Calculated properties

* Cd3Zn5S5Se3 (P1), neutral Se vacancy (next to 4 Zn), 32-atom cell, from the pure elements: rev-vdW-DF2 (remark: doubtful: it includes the strain energy of another functional's geometry) defect formation energy 3.5 eV
* ordered Zn0.125Cd0.875S (Cm): BLYP conduction-band effective mass 0.14 m_e
* Ga4Cu3PdY2 (P-4m2), neutral V(Y) center, supercell size: 30 atoms, reference: pure elements: r2SCAN-L (remark: doubtful: it includes the strain energy of another functional's geometry) defect formation energy 3.7 eV
* Al2Zn3Ag3 (C2/m): r2SCAN meta-GGA average volume per atom 16 Å^3/atom
* RhCoF6 (R-3): DFT (PBEsol) elastic stiffness constant C13 38.81 GPa, elastic stiffness constant C33 105.0 GPa, elastic stiffness constant C44 57.01 GPa, highest spin magnetic moment among all atomic sites 2.828 μ_B, ν (Hill average) 0.172, polycrystalline longitudinal elastic wave velocity vl 4.300 km/s
* In3GaN4 (R-3m), neutral N vacancy (next to 3 Ga and 3 In), 32-atom cell, from the pure elements: HSE06 hybrid DFT (remark: doubtful: it includes the strain energy of another functional's geometry) defect formation energy 1.7 eV
* Sn3AsTe2 (C2/m), (001) surface, 6.6 Å film: HSE06 hybrid DFT (remark: doubtful: it includes the strain energy of another functional's geometry) surface energy σ 0.3 J m-2
* ReKO4 (C2/c), Sr(K) center, substitution level 1/4: TASK net spin magnetization integrated over the cell 1 μ_B, highest spin magnetic moment among all atomic sites 0.313 μ_B
* FeCoNi2 (P-3m1), (10-10) surface, 4.3 Å film: r2SCAN meta-GGA magnetic moment 1.5 μ_B/atom
* RhHfAs, thin film exposing the (10-10) face, film thickness ~11 Å, plane indexed on the ordered lattice, Cr replacing the outermost Hf atoms: DFT (PBEsol) mean nearest-neighbor separation 2.524 Å, geometric thickness (center to center of the outermost atoms) 9.820 Å, minimum distance d_min from a substitution site to any atom in the rest of the slab 2.471 Å
* Al3Cu8(100) surface (C2/m), film thickness 11.9 Å: DFT-LDA (remark: doubtful: it includes the strain energy of another functional's geometry) surface energy σ 2.1 J m-2
* 2H-MoS2: rVV10 cell parameter a 3.215 Å, lattice constant c 12.42 Å [experiment: a = 3.16, c = 12.29 Å (2H)]
* CdPdY (P-62m): PET-MAD-S 1.6 (machine-learned potential) average volume per atom 22 Å^3/atom
* Sn5InNi3 (P6/mmm), neutral V(Sn) center (next to 6 Ni), 27 atoms per supercell: r2SCAN meta-GGA average outward displacement of the defect's nearest neighbors 0.041 Å, largest displacement magnitude among host-lattice atoms 0.062 Å
* CuRhSiS4 (Imma), neutral Rh vacancy, 56-atom cell: r2SCAN meta-GGA average outward displacement of the defect's nearest neighbors 0.051 Å, largest displacement magnitude among host-lattice atoms 0.088 Å
* Al4NiSc2Si2(001) surface (I4/mmm), film thickness 9.3 Å: DFT-LDA (remark: doubtful: it includes the strain energy of another functional's geometry) surface energy σ 1.3 J m-2